Calculated properties

At the r2SCAN with HSE06 band edges level, a vacancy on the vanadium sublattice in distrontium divanadate (C2/m) shows an acceptor ionization energy (0/-1) of 2.75 eV, a (0/-1) charge transition level below the CBM of 2.15 eV, a (-1/-2) charge transition level above the VBM of 2.89 eV, a (-1/-2) charge transition level below the CBM of 2.01 eV, a (-2/-3) charge transition level above the VBM of 3.99 eV and a (-2/-3) charge transition level below the CBM of 0.90 eV.